## In3HgSr2 (Cm)
r2SCAN results
density ρ: 6.81 g cm⁻³
ΔE vs. competing phases: 17 meV per atom
cohesive energy: 2.47 eV atom⁻¹
D(EF): 0.33 per eV per atom

## Hf5Sn2 (C2/m), (31-1) surface
r2SCAN results
electron work function: 4.15 eV

## 4H-SnS2, yttrium-for-tin substitution (YSn)
the study of a defect (r2SCAN+rVV10, against HSE06's band edges, with one trapped carrier's self-interaction removed) results
E_f(defect) at EF = (EV + EC)/2 for the most favorable chemical potentials: 1.44 eV

## ZrSc3N4 (Pm-3m)
r2SCAN results
shear modulus G: 177 GPa
Young's modulus: 423 GPa

## Au2Lu (112) (I4/mmm)
r2SCAN results
electron work function: 3.40 eV

## Pt5Ge2 (P4/mmm)
r2SCAN results
ΔEf: -0.31 eV atom⁻¹

## ZrSc5N4 (C2/m)
r2SCAN results
Wulff shape elongation: 1.01
flatness of the Wulff construction: 1.09
dominant facet family's share of the equilibrium crystal shape (ECS) area: 62 %
Wulff-averaged surface energy: 1.315 J/m2
formation energy of a 5 nm nanoparticle: -1.537 eV atom⁻¹
ECS sphericity: 0.82

## Pd5Mn3 (Cmmm)
PBEsol results
shear modulus G: 75 GPa
Young's modulus: 196 GPa

## Hf4N (111) (Pm-3m)
r2SCAN results
electron work function: 4.33 eV

## AuSO3Cl (P-1)
r2SCAN+rVV10 results
average volume per atom: 16.9 Å^3/atom

## SrP3 (C2/m)
an optimally tuned hybrid (PBE-based, with a spin-orbit correction) results
calculated smallest vertical gap minus fundamental gap at the optimally tuned hybrid level: 0.00 eV

## CuSbS2 (Pnma), (001) surface
r2SCAN results
surface formation energy: 0.18 J/m2